First-principles data

lithium cobalt boride LiCo<sub>6</sub>B<sub>4</sub> [P-6m2], on the lattice of LiCo6P4 | PBEsol | spin polarisation near the Fermi level -61.45 % | largest spin moment on one atom 1.208 μB
Sc2MnS4Cl2 [I4/mmm] | r²SCAN+rVV10 (remark: doubtful: the average over energy may be far from the value at the Fermi level itself, and can even change the other way) | spin polarisation near the Fermi level 98.45 %
CoTi [Pm-3m] | r2SCAN (remark: doubtful) | spin polarisation near the Fermi level 65.77 %
WVS2Se2 [P-6m2], on the lattice of WMoS2Se2 | LDA | spin polarisation near the Fermi level -4.67 %
chromium telluride Cr<sub>5</sub>Te<sub>8</sub> [C2/m], -1% biaxial strain in the (001) plane | LDA | spin polarisation near the Fermi level 13.08 % | largest spin moment on one atom 2.590 μB | energy relative to the unstrained cell 1.613 meV/atom | mean in-plane stress, positive in tension -1.157 GPa
calcium lanthanum manganese oxide CaLaMn<sub>2</sub>O<sub>6</sub> [Fm-3m] | PBE (remark: doubtful) | spin polarisation near the Fermi level 58.55 %
strontium ruthenium niobium oxide Sr<sub>2</sub>RuNbO<sub>6</sub> [P4/mmm] | PW91 (remark: doubtful) | spin polarisation near the Fermi level -47.61 %
γ′-TiCo<sub>3</sub>, -1% biaxial strain in the (110) plane | PBEsol (remark: doubtful) | spin polarisation near the Fermi level -14.18 % | energy relative to the unstrained cell -3.642 meV/atom